Calculated properties

methylated amorphous SiO2 (a model of SiOCH), with 2.8 Si-CH3 and 1.4 OH per nm², reaction [C5H7O2]* + MoO2Cl2 → Cl* + [C5H7O2]MoO2Cl* at a full inhibitor layer of acetylacetone (enol) (bound by Hacac + OH* → C5H7O2* + H2O; 0.7 per nm²), 1.45 nm² cell | r2SCAN+rVV10 (remark: not checked against measurements; from a constrained structure, not a true saddle; one patch of a glass that a learned potential made; the slab may have a lower form) | ETS relative to the separated reactants: 1.52 eV | energy barrier with respect to the adsorbed state: 1.99 eV
W (110), bare, reaction Mo(NtBu)2(NMe2)2 → Mo(NtBu)2(NMe2)* + NMe2* (Mo(NtBu)2(NMe2)2 = bis(tert-butylimido)bis(dimethylamido)molybdenum) at a full inhibitor layer of acetylacetone (enol) (bound by Hacac → C5H7O2* + ½ H2; 2.7 per nm²), less one molecule per cell,, simulation cell cross-section 1.48 nm² | optB88-vdW//r2SCAN+rVV10 (remark: not checked against measurements; its electronic state is in doubt) | ETS relative to the separated reactants: 0.24 eV | energy barrier with respect to the adsorbed state: 0.58 eV | transition-state energy difference between the inhibited and uninhibited surfaces (inhibited − uninhibited, each at its best site): 5.03 eV
amorphous Si3N4, surface groups: 4.3 NH2/nm² + 4.3 NH/nm², reaction N-H* + Hf(NMe2)4 → N-Hf(NMe2)3* + HNMe2 (Hf(NMe2)4 = tetrakis(dimethylamido)hafnium) at a full inhibitor layer of 2,2,6,6-tetramethyl-3,5-heptanedione (enol) (bound by Hthd + NH2* → C11H19O2* + NH3; 1.7 per nm²), less one molecule per cell,, simulation cell cross-section 1.16 nm² | optB88-vdW//r2SCAN+rVV10 (remark: not checked against measurements; its edge-sharing tetrahedra may be unusually reactive; one patch of a glass that a learned potential made; the reference layer relaxed to a lower form; the slab has a lower form) | ETS relative to the separated reactants: -0.17 eV | energy barrier with respect to the adsorbed state: 1.19 eV | transition-state energy difference between the inhibited and uninhibited surfaces (inhibited − uninhibited, each at its best site): 0.77 eV | ΔE_rxn (separated reactants → adsorbed products): -1.08 eV | ΔE_rxn (separated reactants → separated products): -0.57 eV
amorphous Al2O3 with 7.2 OH per nm², reaction [CH3O3S]* + MoO2Cl2 → Cl* + [CH3O3S]MoO2Cl at a full inhibitor layer of methanesulfonic acid (bound by MeSO3H + OH* → CH3SO3* + H2O; 3.6 per nm²), 1.11 nm² cell | optB88-vdW//r2SCAN+rVV10 (remark: not checked against measurements; from a constrained structure, not a true saddle; one patch of a glass that a learned potential made; the slab has a lower form; the true top may be higher) | ETS relative to the separated reactants: -0.01 eV | energy barrier with respect to the adsorbed state: 0.92 eV
Ru (0001), bare, reaction Hf(OtBu)4 → C16H35HfO4* + H* (by C-H scission; Hf(OtBu)4 = tetrakis(tert-butoxo)hafnium) at a full inhibitor layer of acetic acid (bound by AcOH → C2H3O2* + ½ H2; 7.6 per nm²), simulation cell cross-section 1.57 nm² | rev-vdW-DF2//r2SCAN+rVV10 (remark: not checked against measurements; from a constrained structure, not a true saddle; the inhibitors move aside, over an unknown barrier) | ETS relative to the separated reactants: 4.37 eV | energy barrier with respect to the adsorbed state: 5.00 eV | transition-state energy difference between the inhibited and uninhibited surfaces (inhibited − uninhibited, each at its best site): 5.92 eV
amorphous HfO2 surface with an OH density of 6.7 nm⁻², reaction HfCl4 → HfCl3* + Cl* at a full inhibitor layer of (dimethylamino)trimethylsilane (bound by SiMe3(NMe2) + H* → SiC3H9* + C2H7N; 2.5 per nm²), simulation cell cross-section 1.19 nm² | HSE06-D3(BJ)//r2SCAN+rVV10 (remark: not checked against measurements; a higher saddle may lie on the way; from a constrained structure, not a true saddle; one patch of a glass that a learned potential made) | ETS relative to the separated reactants: -1.27 eV | energy barrier with respect to the adsorbed state: 0.23 eV | transition-state energy difference between the inhibited and uninhibited surfaces (inhibited − uninhibited, each at its best site): 1.10 eV